DFT results

Within rev-vdW-DF2, an atomically thin sheet of SnSb$_{2}$Te$_{4}$ (R$\bar{3}$m) (layer number N = 1) is found to have a cleavage energy E$_{cl}$ of 0.36 J m⁻². A sheet of BiSbI6 (R3) (2 layers) was studied in PET-OMat-S+D3(BJ) (machine-learned potential), where its cleavage energy E$_{cl}$ equals 0.21 J m⁻². A sheet of Hf2TiSe6 (C2/m) (2 layers) was studied in PBE+D3(BJ), where its cleavage energy E$_{cl}$ equals 0.48 J m⁻². A sheet of ScNbP2Br2 (Pm) (3 layers) was studied in PET-OMAD-S+D3(BJ) (machine-learned potential), where its cleavage energy E$_{cl}$ equals 0.69 J m⁻². Within PET-MAD-S 1.6+D3(BJ) (machine-learned potential), an atomically thin sheet of ordered GaSe$_{0.5}$S$_{0.5}$ (C2/m) (layer number N = 1) is found to have a cleavage energy E$_{cl}$ of 0.30 J m⁻². An atomically thin sheet of ordered In$_{0.5}$Ga$_{0.5}$Se$_{0.5}$Te$_{0.5}$ (P3m1) (3-layer-thick film) was studied in LDA, where its cleavage energy E$_{cl}$ equals 0.16 J m⁻². Within PBE+D3(BJ), an atomically thin sheet of lanthanum tritelluride (Cmcm) (2-layer-thick film) is found to have a cleavage energy E$_{cl}$ of 0.57 J m⁻². Within PBE+D3(BJ), a sheet of ZrSnS4 (P2/m) (3 layers) is found to have a cleavage energy E$_{cl}$ of 0.37 J m⁻².